crystal  symmetry  case  method  remark  result
millerite (NiS)  -  (11-20)-oriented surface, 14.1 Å film  DFT-PBEsol  -  near-Fermi-level density of states (DOS, window half-width ≈ 0.2 eV) 0.436 states/eV per atom
ordered Hf0.5Zr0.5Si  Pmn2_1  -  PW91  -  near-Fermi-level density of states (DOS, window half-width ≈ 0.2 eV) 0.234 states/eV per atom
In2NSb  R3m  (11-20)-oriented surface, 7.8 Å film  DFT-PBEsol  -  near-Fermi-level density of states (DOS, window half-width ≈ 0.2 eV) 0.155 states/eV per atom
TiTaSi4  -  film, in (110) orientation,, about 8 Å thick (on the ordered crystal's own axes), with Ge for the outermost Si  DFT (LDA)  -  near-Fermi-level density of states (DOS, window half-width ≈ 0.2 eV) 0.546 states/eV per atom
CuZnO2  Pmma  (110)-oriented surface, 5.9 Å film  DFT-PBEsol  -  near-Fermi-level density of states (DOS, window half-width ≈ 0.2 eV) 0.681 states/eV per atom
Zr3MoN4  P-6m2  (11-20)-oriented surface, 4.7 Å film  DFT-r2SCAN  -  near-Fermi-level density of states (DOS, window half-width ≈ 0.2 eV) 0.576 states/eV per atom
Si3C  R3m  (11-20) surface, 16.5 Å film  DFT-PBEsol  -  near-Fermi-level density of states (DOS, window half-width ≈ 0.2 eV) 0.225 states/eV per atom
Ni3Pd  -  film, in (111) orientation,, about 8 Å thick, with Cu for the outermost Ni  DFT-PBE  -  near-Fermi-level density of states (DOS, window half-width ≈ 0.2 eV) 1.230 states/eV per atom; spin polarisation in the vicinity of the Fermi level -69.54 %; maximum site-projected spin moment 0.601 μ_B
WGe2  I4/mmm  (001)-oriented surface, 12.3 Å film  WC  -  near-Fermi-level density of states (DOS, window half-width ≈ 0.2 eV) 0.699 states/eV per atom
CaSb2  P2_1/m  (010)-oriented surface, 10.7 Å film  DFT-PBE  -  near-Fermi-level density of states (DOS, window half-width ≈ 0.2 eV) 0.611 states/eV per atom
Co2PtSi6  P-3m1  (10-10)-oriented surface, 13.2 Å film  PW91  doubtful  near-Fermi-level density of states (DOS, window half-width ≈ 0.2 eV) 0.386 states/eV per atom
VWSi4  Cmmm  -  DFT-PBEsol  -  near-Fermi-level density of states (DOS, window half-width ≈ 0.2 eV) 0.328 states/eV per atom
bcc In  -  -  LDA+SOC  -  near-Fermi-level density of states (DOS, window half-width ≈ 0.2 eV) 0.471 states/eV per atom; average Fermi velocity 14.50 10⁵ m/s
Ti  P6/mmm  (0001)-oriented surface, 10.3 Å film  DFT-PBE  -  near-Fermi-level density of states (DOS, window half-width ≈ 0.2 eV) 1.317 states/eV per atom
alpha-Sn  Fd-3m  (111)-oriented surface, 15.1 Å film, hydrogen-capped  optB88-vdW  -  near-Fermi-level density of states (DOS, window half-width ≈ 0.2 eV) 0.034 states/eV per atom; surface energy γ relative to the bulk crystal and gas-phase H2 0.439 J/m2
WSiC2  P6_3mc  (11-20)-oriented surface, 7.7 Å film  DFT-PBEsol  -  near-Fermi-level density of states (DOS, window half-width ≈ 0.2 eV) 0.299 states/eV per atom
AgO  P4_2/mmc  (101)-oriented surface, 8.3 Å film  r²SCAN+D3(BJ)  -  near-Fermi-level density of states (DOS, window half-width ≈ 0.2 eV) 0.560 states/eV per atom
TiO  -  film, in (10-11) orientation,, about 7 Å thick, with Se for the outermost O  DFT (LDA)  -  near-Fermi-level density of states (DOS, window half-width ≈ 0.2 eV) 0.707 states/eV per atom
Ni2InBi  Pmn2_1  (100)-oriented surface, 8.0 Å film  optB88-vdW  -  near-Fermi-level density of states (DOS, window half-width ≈ 0.2 eV) 0.749 states/eV per atom
Ir  -  (111) film, about 11 Å thick, with Ru for the outermost Ir  PW91  -  near-Fermi-level density of states (DOS, window half-width ≈ 0.2 eV) 1.156 states/eV per atom
Fe2CoNiB2  Fmm2  (110)-oriented surface, 7.1 Å film  DFT-PBE  -  near-Fermi-level density of states (DOS, window half-width ≈ 0.2 eV) 0.768 states/eV per atom; spin polarisation in the vicinity of the Fermi level -40.59 %; maximum site-projected spin moment 2.832 μ_B
SrNi2Ge2  I4/mmm  (100)-oriented surface, 4.2 Å film  DFT-PBEsol  -  near-Fermi-level density of states (DOS, window half-width ≈ 0.2 eV) 0.605 states/eV per atom
orthorhombic PtSi  Pnma  (001) surface, 5.9 Å film  DFT-PBE  -  near-Fermi-level density of states (DOS, window half-width ≈ 0.2 eV) 0.528 states/eV per atom
VTaO4  Cmmm  -  DFT-PBE  -  near-Fermi-level density of states (DOS, window half-width ≈ 0.2 eV) 0.516 states/eV per atom; spin polarisation in the vicinity of the Fermi level 94.57 %; maximum site-projected spin moment 1.755 μ_B
TiWC  P3m1  (11-20)-oriented surface, 6.0 Å film  DFT (LDA)  -  near-Fermi-level density of states (DOS, window half-width ≈ 0.2 eV) 0.889 states/eV per atom
SnMoSSe3  Cm  sheet, 1 layer  r²SCAN+rVV10  doubtful  near-Fermi-level density of states (DOS, window half-width ≈ 0.2 eV) 0.348 states/eV per atom
L10 NiCu  -  (110)-oriented surface, 7.1 Å film  DFT-PBE  doubtful  near-Fermi-level density of states (DOS, window half-width ≈ 0.2 eV) 1.404 states/eV per atom
PtGa  P2_13  -  DFT (LDA)  -  near-Fermi-level density of states (DOS, window half-width ≈ 0.2 eV) 0.222 states/eV per atom
Mo2N  P6_3/mmc  -  DFT-PBE  -  near-Fermi-level density of states (DOS, window half-width ≈ 0.2 eV) 0.823 states/eV per atom
NbCo2Al  P4/mmm  (110) surface, 5.9 Å film  DFT-r2SCAN  -  near-Fermi-level density of states (DOS, window half-width ≈ 0.2 eV) 0.781 states/eV per atom
ordered Hf0.5Zr0.5MoC2  C2/m  (010)-oriented surface, 4.7 Å film  DFT-PBEsol  -  near-Fermi-level density of states (DOS, window half-width ≈ 0.2 eV) 0.393 states/eV per atom
H2CoO2  P-3m1  two-dimensional structure, 3 layers  r²SCAN+rVV10  doubtful: the average over energy may be far from the value at the Fermi level itself, and can even change the other way  near-Fermi-level density of states (DOS, window half-width ≈ 0.2 eV) 0.993 states/eV per atom